Calculations on MgZn₃Si₄N₈ (space group P1, No. 1) with MACE-MPA-0 (machine-learned potential) yield a transverse speed of sound in a polycrystal of 5.018 km/s and an elastic Debye temperature of 753.1 K.

Calculations on Al at the Pb position in Pb₂HfTiO₆ (space group P4mm, No. 99) (1 out of 8) with PET-OMat-S+D3(BJ) (machine-learned potential) yield a substitution energy of -1.4 eV.

With HSEsol, we obtain for neutral Bi on the Se site in a sheet of Bi₂Te₂Se (calculated in a cell of 35 atoms) a calculated widest gap near the Fermi level of 0.555 eV, a calculated gap between filled and empty levels of 0.176 eV, a net spin moment of the cell of 1 μB and a largest spin moment on one atom of 0.291 μB.

Calculations on vanadium at the W position (site 4 of 4) in W₄S₅Se₃ (space group P3m1, No. 156) (1 out of 12) with PBE+D3(BJ) yield a lattice constant a of 3.200 Å, a lattice constant c of 24.58 Å, a mean distance from the doped site to its 6 nearest neighbours of 2.415 Å and a change in volume per atom of -0.562 %.

With DFT-HSE06, we obtain for a (11-20) slab of B4 magnesium oxide (13.2 Å thick layer) an ionization energy of 6.7 eV. When MgO (Fm-3m) is measured, the ionisation energy is 6.7 eV (MIES).

With DFT-PBEsol, we obtain for a (110) slab of VTaC₂ (space group P4/mmm, No. 123) (6.5 Å thick layer) a work function of 3.9 eV.

With DFT-r2SCAN, we obtain for Fe₆PtNi (space group Fm-3m, No. 225) a density of states within about 0.4 eV of the Fermi level of 0.910 states/eV per atom, a spin polarisation near the Fermi level of -71.59 % and a largest spin moment on one atom of 2.958 μB.

With MACE-MPA-0 (machine-learned potential), we obtain for CaGeSi (space group R3m, No. 160) a shear modulus (Hill average) of 40.80 GPa, a Young's modulus (Hill average) of 101.2 GPa, an elastic constant C11 of 114.8 GPa, an elastic constant C12 of 39.87 GPa, an elastic constant C13 of 32.74 GPa and an elastic constant C33 of 146.4 GPa.

With r2SCAN+rVV10, we obtain for a sheet of SnHfO₃ (space group R-3, No. 148) (1 ML) a hole mass (harmonic mean over directions) of 1.646 m_e.

Calculations on a neutral native I interstitial in antimony selenoiodide (space group Pnma, No. 62) (24-atom supercell, elemental reference states) with DFT (LDA) (remark: doubtful: it includes the strain energy of another functional's geometry) yield a formation energy of 1.4 eV.

Calculations on a (110) slab of indium phosphide (4.2 Å thick layer) with DFT (LDA) yield an electron affinity of 3.9 eV. When it is measured, the electron affinity is 4.38 eV (single crystal, (110) face, photoelectric threshold minus gap).

With DFT-PBE, we obtain for Al₅InAs₅P (space group Cm, No. 8) a hole mass (harmonic mean over directions) of 0.230 m_e, a shear modulus (Hill average) of 38.18 GPa, a Young's modulus (Hill average) of 96.03 GPa, a highest zone-centre vibration of the computed cell of 390.1 cm⁻¹, an energy of mixing from In6As5P and Al6As5P in the Cm structure of 7.469 meV/atom and a Poisson's ratio (Hill average) of 0.258.

Calculations on the neutral As vacancy (next to 1 Ga and 3 In) in InGaAsSb (space group P3m1, No. 156) (32-atom supercell, elemental reference states) with DFT-PBEsol (remark: doubtful: it includes the strain energy of another functional's geometry) yield a formation energy of 2.6 eV.

Calculations on a (11-20) slab of Mg₂BeCd₂Te₅ (space group R3m, No. 160) (4.5 Å thick layer) with r2SCAN+rVV10 (remark: doubtful: it includes the strain energy of another functional's geometry) yield a surface energy of 0.3 J/m2.

Calculations on the neutral W vacancy in Ti₂WSi₆ (space group C222, No. 21) (36-atom supercell, elemental reference states) with MACE-MPA-0 (machine-learned potential) yield a formation energy of 3.4 eV.

With DFT-PBEsol, we obtain for a neutral Pb vacancy in Pb2TiSnO6 (space group I4mm) (30-atom cell, from the pure elements) a formation energy of 4.7 eV.